Relaxed structures from a DFT study of atomic N adsorbed on Ru(0001) precovered with 2.9 CH2CHCH2 per nm²

They can include metastable forms and reference structures, such as a clean host or a free molecule. Learned potentials proposed many of the starting structures, and made any amorphous part.

A slab (C9H15NRu64), relaxed in rev-vdW-DF2 with the first 32 atoms held:
89
Lattice="10.8425 0 0 -5.4212 9.3898 0 0 0 22.5" pbc="T T F"
Ru 0 1.565 6
Ru 2.711 1.565 6
Ru 5.421 1.565 6
Ru 8.132 1.565 6
Ru -1.355 3.912 6
Ru 1.355 3.912 6
Ru 4.066 3.912 6
Ru 6.777 3.912 6
Ru -2.711 6.26 6
Ru 0 6.26 6
Ru 2.711 6.26 6
Ru 5.421 6.26 6
Ru -4.066 8.607 6
Ru -1.355 8.607 6
Ru 1.355 8.607 6
Ru 4.066 8.607 6
Ru 1.355 0.783 8.138
Ru 4.066 0.783 8.138
Ru 6.777 0.783 8.138
Ru 9.487 0.783 8.138
Ru 0 3.13 8.138
Ru 2.711 3.13 8.138
Ru 5.421 3.13 8.138
Ru 8.132 3.13 8.138
Ru -1.355 5.477 8.138
Ru 1.355 5.477 8.138
Ru 4.066 5.477 8.138
Ru 6.777 5.477 8.138
Ru -2.711 7.825 8.138
Ru 0 7.825 8.138
Ru 2.711 7.825 8.138
Ru 5.421 7.825 8.138
Ru 4.072 8.603 10.228
Ru 0.005 1.556 10.27
Ru 2.721 1.575 10.271
Ru 5.411 1.558 10.27
Ru 8.134 1.564 10.286
Ru -1.352 3.909 10.277
Ru 1.366 3.912 10.259
Ru 4.082 3.899 10.273
Ru 6.784 3.901 10.259
Ru -2.706 6.257 10.276
Ru 0.005 6.256 10.278
Ru 2.717 6.254 10.285
Ru 5.418 6.26 10.272
Ru -4.062 8.609 10.288
Ru -1.353 8.608 10.26
Ru 1.366 8.607 10.269
Ru 4.06 0.783 12.323
Ru 2.725 3.13 12.325
Ru 5.423 3.119 12.325
Ru 8.154 3.107 12.32
Ru -1.352 5.475 12.316
Ru 1.367 5.5 12.318
Ru -2.735 7.822 12.317
Ru 1.399 0.789 12.371
Ru 6.754 0.811 12.373
Ru 9.473 0.849 12.37
Ru -0.016 3.14 12.387
Ru 4.053 5.436 12.374
Ru 6.798 5.488 12.379
Ru 0.008 7.797 12.387
Ru 2.662 7.776 12.37
Ru 5.487 7.804 12.372
N 4.067 8.605 13.393
H 4.48 0.555 14.441
C 1.328 2.358 14.377
H 2.315 2.884 14.433
H 5.405 3.601 14.436
C 5.434 4.719 14.378
C 0.011 9.359 14.384
C 6.641 0.736 14.537
C 1.381 0.927 14.533
C 6.729 5.325 14.543
C 4.166 5.379 14.54
C 0.164 3.184 14.55
C -0.113 7.936 14.551
H 7.509 0.201 14.937
H 0.48 0.448 14.932
H 2.311 0.522 14.944
H 6.523 1.745 14.944
H 0.346 4.212 14.885
H 7.532 4.66 14.881
H 3.352 4.771 14.947
H 4.194 6.399 14.938
H -1.092 7.574 14.886
H -0.702 2.712 15.027
H 6.745 6.313 15.016
H 0.733 7.427 15.025

A slab (C9H15NRu64), relaxed in rev-vdW-DF2 with the first 32 atoms held:
89
Lattice="10.8425 0 0 -5.4212 9.3898 0 0 0 22.5" pbc="T T F"
Ru 0 1.565 6
Ru 2.711 1.565 6
Ru 5.421 1.565 6
Ru 8.132 1.565 6
Ru -1.355 3.912 6
Ru 1.355 3.912 6
Ru 4.066 3.912 6
Ru 6.777 3.912 6
Ru -2.711 6.26 6
Ru 0 6.26 6
Ru 2.711 6.26 6
Ru 5.421 6.26 6
Ru -4.066 8.607 6
Ru -1.355 8.607 6
Ru 1.355 8.607 6
Ru 4.066 8.607 6
Ru 1.355 0.783 8.138
Ru 4.066 0.783 8.138
Ru 6.777 0.783 8.138
Ru 9.487 0.783 8.138
Ru 0 3.13 8.138
Ru 2.711 3.13 8.138
Ru 5.421 3.13 8.138
Ru 8.132 3.13 8.138
Ru -1.355 5.477 8.138
Ru 1.355 5.477 8.138
Ru 4.066 5.477 8.138
Ru 6.777 5.477 8.138
Ru -2.711 7.825 8.138
Ru 0 7.825 8.138
Ru 2.711 7.825 8.138
Ru 5.421 7.825 8.138
Ru 4.074 8.598 10.241
Ru 0.004 1.557 10.276
Ru 2.725 1.571 10.251
Ru 5.415 1.568 10.277
Ru 8.134 1.562 10.281
Ru -1.352 3.905 10.285
Ru 1.361 3.904 10.272
Ru 4.076 3.906 10.272
Ru 6.783 3.906 10.26
Ru 0.002 6.242 10.261
Ru -2.713 6.256 10.281
Ru 2.703 6.265 10.284
Ru 5.416 6.262 10.267
Ru -4.066 8.611 10.293
Ru -1.366 8.612 10.253
Ru 1.374 8.604 10.277
Ru 4.097 0.797 12.335
Ru 6.733 0.812 12.341
Ru 2.715 3.14 12.32
Ru 8.146 3.089 12.32
Ru 4.032 5.439 12.322
Ru -1.359 5.467 12.329
Ru 1.4 5.489 12.317
Ru -2.728 7.808 12.343
Ru 1.399 0.795 12.367
Ru 9.463 0.85 12.379
Ru -0.018 3.14 12.401
Ru 5.43 3.13 12.382
Ru 6.774 5.484 12.383
Ru 0.02 7.792 12.367
Ru 2.663 7.769 12.386
Ru 5.481 7.801 12.373
N 4.071 8.599 13.398
C 5.332 0.024 14.181
C -1.308 7.216 14.173
H 4.375 0.582 14.401
C 1.284 2.402 14.379
H 2.26 2.946 14.439
C 5.468 4.715 14.391
H -2.289 7.758 14.35
C 1.346 0.968 14.522
C 5.398 3.287 14.54
H 4.5 5.272 14.456
C 6.663 5.491 14.548
C -0.123 7.991 14.484
H 6.177 0.579 14.63
C 0.121 3.221 14.566
H -1.352 6.207 14.622
H 0.444 0.486 14.917
H 4.453 2.888 14.925
H 0.308 4.25 14.894
H 6.531 6.521 14.897
H 2.271 0.578 14.96
H -0.748 2.749 15.038
H 6.283 2.819 14.989
H 7.513 4.969 15.003
H 0.686 7.544 15.065

A slab (C9H15NRu64), relaxed in rev-vdW-DF2 with the first 32 atoms held:
89
Lattice="10.8425 0 0 -5.4212 9.3898 0 0 0 22.5" pbc="T T F"
Ru 0 1.565 6
Ru 2.711 1.565 6
Ru 5.421 1.565 6
Ru 8.132 1.565 6
Ru -1.355 3.912 6
Ru 1.355 3.912 6
Ru 4.066 3.912 6
Ru 6.777 3.912 6
Ru -2.711 6.26 6
Ru 0 6.26 6
Ru 2.711 6.26 6
Ru 5.421 6.26 6
Ru -4.066 8.607 6
Ru -1.355 8.607 6
Ru 1.355 8.607 6
Ru 4.066 8.607 6
Ru 1.355 0.783 8.138
Ru 4.066 0.783 8.138
Ru 6.777 0.783 8.138
Ru 9.487 0.783 8.138
Ru 0 3.13 8.138
Ru 2.711 3.13 8.138
Ru 5.421 3.13 8.138
Ru 8.132 3.13 8.138
Ru -1.355 5.477 8.138
Ru 1.355 5.477 8.138
Ru 4.066 5.477 8.138
Ru 6.777 5.477 8.138
Ru -2.711 7.825 8.138
Ru 0 7.825 8.138
Ru 2.711 7.825 8.138
Ru 5.421 7.825 8.138
Ru -1.334 3.911 10.244
Ru 5.436 6.256 10.227
Ru 8.142 1.542 10.253
Ru 0 1.564 10.287
Ru 2.716 1.566 10.262
Ru 5.433 1.554 10.268
Ru 1.365 3.915 10.29
Ru 4.074 3.902 10.267
Ru 6.768 3.92 10.283
Ru -2.722 6.255 10.3
Ru 0.013 6.258 10.264
Ru 2.717 6.254 10.272
Ru -4.058 8.597 10.272
Ru -1.348 8.613 10.266
Ru 1.348 8.604 10.257
Ru 4.073 8.598 10.303
Ru 1.35 0.792 12.332
Ru 6.761 0.792 12.297
Ru 9.52 0.755 12.335
Ru 0.02 3.113 12.343
Ru 5.416 3.078 12.315
Ru 2.728 3.158 12.318
Ru -1.376 5.501 12.328
Ru 0.008 7.829 12.313
Ru 4.092 0.809 12.39
Ru 8.136 3.075 12.354
Ru 4.042 5.424 12.371
Ru 1.39 5.46 12.398
Ru -2.661 7.854 12.367
Ru 2.681 7.865 12.376
Ru 5.428 7.888 12.379
Ru 6.883 5.429 12.463
N 5.393 6.27 13.41
C -1.49 2.669 14.204
C -2.639 4.937 14.265
H -1.592 5.382 14.338
C 2.811 0.173 14.366
H 1.839 0.735 14.409
H -0.489 3.175 14.351
C 1.422 7.1 14.39
C 8.194 3.49 14.477
H 0.423 7.595 14.451
C 2.559 7.965 14.538
C -2.701 8.13 14.507
C 3.993 0.955 14.569
C 1.428 5.668 14.557
H 9.362 1.667 14.664
H 3.859 1.999 14.866
H 7.579 5.532 14.942
H -3.672 7.757 14.852
H 2.344 8.988 14.869
H 7.365 3.058 15.046
H 0.517 5.236 14.983
H 2.343 5.244 14.986
H 3.462 7.529 14.978
H -1.848 7.654 15.009
H 4.84 0.459 15.056
